amorphous InGaZnO4 quenched at 3 K/ps, In atom (bonded to 6 O; 3.51 Å from the defect) at an O vacancy holding one H (charge -1; as H on metal; the missing O was bonded to 2 Ga and 2 Zn; nearest metals Zn at 1.3 Å, Zn at 1.6 Å, Ga at 2.3 Å, In at 2.8 Å and Ga at 3.2 Å)
functional: r2SCAN
remark: not checked against measurements; a learned potential made the glass; it may ionize in a larger cell; metals trap two of the electrons, and in HSE06 such forms are almost never as stable as charge +1; without the cell's charged background, about 0.2 eV higher per unit of positive charge; with the core hole its sign may differ
initial-state In 1s binding energy relative to the average for indium in the defect-free film: -0.72 eV
initial-state ΔBE(In 1s) vs. the same atom without the defect: -0.33 eV